DFT results

Compound  Space group  System  Functional  Remark  Result
low-density amorphous InGaZnO<sub>4</sub> (5.24 g/cm³)  -  O atom (bonded to 2 In, 1 Ga and 1 Zn; 2.59 Å from the defect) at an O vacancy holding two H (charge +2; as one H on metal and a hydroxyl; the missing O was bonded to 2 In and 2 Zn; nearest metals In at 2.0 Å, In at 2.2 Å, Zn at 2.2 Å, Zn at 2.3 Å and Ga at 3.4 Å)  r2SCAN  such values missed their lab check; a learned potential made the glass  C_Q (e²qQ/h) of ¹⁷O 2.43 MHz; electric-field-gradient (EFG) asymmetry η 0.55
c-elemental silicon  -  molybdenum at an interstitial site, zero net charge  r2SCAN + T-matrix and Boltzmann transport  this method missed its lab check; rough, as it's largely extrapolated to long waves  lattice part of the thermal conductivity at room temperature with 1 × 10²¹ defects per cm³ 23.2 W/mK
BOH(a) → OH(a) + B(a) on the Mo(110) facet  -  -  rev-vdW-DF2  -  stretched B-O bond length in the TS geometry (bond breaking) 2.00 angstrom; ν<sub>imag</sub> of the transition state (magnitude, slab frozen) 403 cm⁻¹; net Bader charge of the adsorbate at the transition state -1.04 e; ZPVE correction to the forward barrier height -0.04 eV
TiAl (titanium monoaluminide)  P4/mmm, No. 123  phosphorus at an interstitial site, p(PH<sub>3</sub>) = p(H<sub>2</sub>) = 1 bar, assuming no compound formation  PBEsol on rescaled r2SCAN geometries  not checked against measurements; run without spin, though r2SCAN would give the crystal moments  common logarithm of the equilibrium P-to-host atom ratio in solid solution at 100 °C -7.5; common logarithm of the equilibrium P-to-host atom ratio in solid solution at 400 °C -4.1; common logarithm of the equilibrium P-to-host atom ratio in solid solution at 800 °C -2.4
freestanding (101)-oriented tetragonal HfO<sub>2</sub> (P42/nmc) thin film with a thickness of 6 cation layers  -  planes indexed in a 3.6 Å × 3.6 Å × 5.2 Å cell, no surface passivation, 2 substitutional Sc (Hf site, 2nd cation layer) and 1 vacant O site per 45 Å² cell  one-shot HSE06 on r2SCAN+rVV10 orbitals and geometries  the same calculation in r2SCAN+rVV10 missed its lab check; the doped film is only metastable; includes the doped film's leaving its phase with the dopants in the middle  segregation energy from the film's middle (negative if favorable) 0.158 eV per Sc
polar Pca2₁ phase of HfO<sub>2</sub> with 6.25 cat.% Y and 6.25 cat.% Ta  -  no applied stress, one quasirandom Hf<sub>28</sub>Y<sub>2</sub>Ta<sub>2</sub>O<sub>64</sub> supercell, lowest-energy route found for polarity inversion of 32 f.u., path unconstrained  HSE06 on r2SCAN+rVV10 geometries  -  calculated electronic band gap (at the transition state) 5.28 eV
unsupported (011) nanosheet comprising 8 cationic layers of m-ZrO<sub>2</sub> (P21/c)  -  clean surface  one-shot HSE06 on r2SCAN+rVV10 orbitals and geometries  not checked against measurements  γ<sub>surf</sub> (mean of both faces) 1.49 J/m²; energy measured from that of the bulk P21/c monoclinic structure 439.8 meV per cation
bare Mo(110) vs. amorphous Si<sub>3</sub>N<sub>4</sub> (4.3 nm⁻² NH<sub>2</sub>, 4.3 nm⁻² NH)  -  initial uptake of MoOF4 after the inhibitor acetylacetone (enol) (100 Pa; a full layer wherever it stays), precursor pressure at the surface 10 Pa  transition-state theory on r2SCAN+rVV10 (no better than guessing on published processes)  this method missed its lab check on sticking probabilities; first steps on ideal surfaces, not a film's selectivity; one patch of a glass that a learned potential made; the limits are for a further step that takes 1 s or no time; the slab has a lower form; this approach missed its lab check on selectivity; uptake on Mo(110) is rough  lower limit of log_10[R<sub>uptake</sub>(Mo(110))/R<sub>uptake</sub>(Si<sub>3</sub>N<sub>4</sub>)] at 250 °C -6.0; lower limit of log_10[R<sub>uptake</sub>(Mo(110))/R<sub>uptake</sub>(Si<sub>3</sub>N<sub>4</sub>)] at 400 °C -8.3; lower limit of log_10[R<sub>uptake</sub>(Mo(110))/R<sub>uptake</sub>(Si<sub>3</sub>N<sub>4</sub>)] at 550 °C -3.5; upper bound on log10 of the uptake-rate ratio, Mo(110) to Si<sub>3</sub>N<sub>4</sub>, at 250 °C 0.0; upper bound on log10 of the uptake-rate ratio, Mo(110) to Si<sub>3</sub>N<sub>4</sub>, at 400 °C -0.9; upper bound on log10 of the uptake-rate ratio, Mo(110) to Si<sub>3</sub>N<sub>4</sub>, at 550 °C 5.0
amorphous SiO2 with 4.1 OH per nm²  -  reaction C8H11O2Si* + H* → C6H6 + C2H6O2Si* at a full inhibitor layer of trimethoxy(phenyl)silane (bound by SiPh(OMe)3 + H* → SiC8H11O2* + CH4O; 2.1 per nm²), 1.45 nm² cell  transition-state theory on optB88-vdW//r2SCAN+rVV10  r2SCAN+rVV10 missed its lab check on layers' densities and losses; one patch of a glass that a learned potential made; the slab has a lower form  lg(r<sub>net</sub> / s⁻¹) per site, competing pathways excluded, T = 150 °C -7.3; lg(r<sub>net</sub> / s⁻¹) per site, competing pathways excluded, T = 250 °C -3.5; lg(r<sub>net</sub> / s⁻¹) per site, competing pathways excluded, T = 350 °C -0.9; lg(r<sub>net</sub> / s⁻¹) per site, competing pathways excluded, T = 450 °C 0.9
the gas-phase reaction TiCp2(OiPr)2 → TiCp2(OH)(OiPr) + propene  -  -  transition-state theory on ωB97M-V//PBE0-D3(BJ)  not checked against measurements  log10 k∞ (s⁻¹) at 200 °C -15.1; log10 k∞ (s⁻¹) at 300 °C -10.1; log10 k∞ (s⁻¹) at 400 °C -6.5
amorphous HfO2 with 6.7 OH per nm²  -  methoxytrimethylsilane adsorbed, 1.19 nm² cell, gas at 10 Pa  transition-state theory on HSE06-D3(BJ)//r2SCAN+rVV10  not checked against measurements; one patch of a glass that a learned potential made  log10 θ<sub>eq</sub> of the intact molecule at 250 °C, neglecting reactions -2.1
alpha-TeO2  P41212  Na on Te's site, in the growth that favours it most, with chemical potentials relative to the elements of -2.88 eV for Na and -0.97 eV for Te  r2SCAN with HSE06 band edges  not checked against measurements  formation energy at the VBM for charge state -3 7.67 eV; E<sub>form</sub> (E<sub>F</sub> at midgap) 1.42 eV